crystal & case & functional & remark & result \\
\hline
the reaction Al(CH3CH(CH2)CH3)Br* → AlBr* + CH3CH(CH2)CH3* on Al-terminated Al3Ti(110) & - & rev-vdW-DF2 & - & Al-C separation at the saddle point for the dissociating bond 2.61 Å; ν‡ (magnitude of the imaginary frequency, fixed slab) 48 1/cm; total net Bader charge of the adsorbed species in the TS geometry -0.89 e; zero-point energy correction to the forward activation energy -0.02 eV \\
dissociation of adsorbed Al(CH$_{3}$CH(CH$_{2}$)CH$_{3}$)Cl into adsorbed AlCl and CH$_{3}$CH(CH$_{2}$)CH$_{3}$ on Al-terminated RuAl(100) & - & rev-vdW-DF2 & - & Al-C separation at the saddle point for the dissociating bond 2.58 Å; ν‡ (magnitude of the imaginary frequency, fixed slab) 56 1/cm; total net Bader charge of the adsorbed species in the TS geometry -1.25 e; zero-point energy correction to the forward activation energy -0.05 eV \\
elementary step AlH(CH$_{3}$)$_{2}$Br* → AlH(CH$_{3}$)Br* + CH$_{3}$* on Al-terminated γ-phase TiAl(110) & - & rev-vdW-DF2 & further bonds break past the saddle & Al-C separation at the saddle point for the dissociating bond 2.61 Å; ν‡ (magnitude of the imaginary frequency, fixed slab) 115 1/cm; total net Bader charge of the adsorbed species in the TS geometry -1.71 e; zero-point energy correction to the forward activation energy 0.03 eV \\
surface reaction Al(C$_{2}$H$_{5}$)$_{3}$I* + ScI$_{2}$* ⟶ Al(C$_{2}$H$_{5}$)$_{2}$I* + Sc(C$_{2}$H$_{5}$)I$_{2}$* on the Al/Sc-terminated Al$_{3}$Sc(111) slab & - & rev-vdW-DF2 & the saddle is only one stage's, and another may be higher; DFT didn't follow the whole path & Al-C separation at the saddle point for the dissociating bond 3.53 Å; d(C–Sc) at the transition state for the incipient bond 2.23 Å; ν‡ (magnitude of the imaginary frequency, fixed slab) 37 1/cm; total net Bader charge of the adsorbed species in the TS geometry -0.47 e; zero-point energy correction to the forward activation energy -0.04 eV \\
the reaction Al(dmap)(CH3)2* → Al(dmap)(CH3)* + CH3* on Al-terminated θ-CuAl2(001) & dmap: 1-dimethylamino-2-propoxide & rev-vdW-DF2 & - & Al-C separation at the saddle point for the dissociating bond 2.67 Å; ν‡ (magnitude of the imaginary frequency, fixed slab) 93 1/cm; total net Bader charge of the adsorbed species in the TS geometry -0.66 e; zero-point energy correction to the forward activation energy 0.00 eV \\
reaction Al(EtCp)Cl2* → AlCl2* + (EtCp)* on Al/Ni-terminated NiAl(110) & - & rev-vdW-DF2 & the saddle has no imaginary mode on a rigid slab & Al-C separation at the saddle point for the dissociating bond 3.02 Å; total net Bader charge of the adsorbed species in the TS geometry -0.24 e; zero-point energy correction to the forward activation energy -0.03 eV \\
the reaction Al(CH2CHCH2)Cl* → AlCl* + CH2CHCH2* on Al/Co-terminated CoAl(110) & - & rev-vdW-DF2 & - & Al-C separation at the saddle point for the dissociating bond 3.23 Å; ν‡ (magnitude of the imaginary frequency, fixed slab) 58 1/cm; total net Bader charge of the adsorbed species in the TS geometry -0.07 e; zero-point energy correction to the forward activation energy -0.04 eV \\
reaction Al(acac)(CH3)2* → Al(acac)(CH3)* + CH3* on Al/Ir-terminated IrAl(110) & acac: acetylacetonate & rev-vdW-DF2 & - & Al-C separation at the saddle point for the dissociating bond 3.09 Å; ν‡ (magnitude of the imaginary frequency, fixed slab) 138 1/cm; total net Bader charge of the adsorbed species in the TS geometry -0.93 e; zero-point energy correction to the forward activation energy -0.08 eV \\